When a substitutional indium impurity at the silicon site in ordered Si$_{0.5}$Ge$_{0.25}$Sn$_{0.25}$ (Fmm2) (1-in-16 replacement) is calculated with MS1 (remark: doubtful: it includes the strain energy of another functional's geometry), the substitution energy is 0.53 eV.
When the Ta-Au-Al compound Ta$_{2}$AuAl (P4/mmm) is calculated with MACE-MPA-0 (machine-learned potential), the formation energy is -0.16 eV per atom.
We ran PBEsol on the (10$\bar{1}$0) face of Sc-Ir-Zn compound Sc$_{2}$Ir$_{3}$Zn (P$\bar{3}$m1) (d$_{slab}$ = 11.5 Å) and found that its work function is 3.87 eV.
We ran r2SCAN on the (010) surface of Co5Pt6Cu (Cmmm) (11.4 Å film) and found that its density of states within about 0.2 eV of the Fermi level is 0.770 states/eV per atom, its spin polarisation near the Fermi level is -59.28 % and its largest spin moment on one atom is 2.276 μB.
We ran r2SCAN+SOC on a substitutional lead impurity at the gallium site in Zr-Ni-Ga compound ZrNi$_{4}$Ga (F$\bar{4}$3m) (1-in-4 replacement) and found that its substitution energy is 1.36 eV.
We ran HSE06 on the (101) face of Ra$_{2}$TeH$_{2}$ (I4/mmm) (d$_{slab}$ = 12.7 Å) and found that its electron affinity is 0.79 eV.
When MnFe2Ni2 (R-3m) is calculated with r2SCAN+rVV10, the density of states within about 0.4 eV of the Fermi level is 0.744 states/eV per atom, the spin polarisation near the Fermi level is -59.99 % and the largest spin moment on one atom is 3.638 μB.
We ran N12 on the neutral fluorine interstitial in ruthenium silver bismuth oxide RuAgBi$_{2}$O$_{6}$ (R3) (cell size N$_{atoms}$ = 30) (remark: doubtful: the moment doesn't fit the electron count, so bands are partly filled on this k-mesh) and found that its net spin moment of the cell is 3.888 μB and its largest spin moment on one atom is 1.665 μB.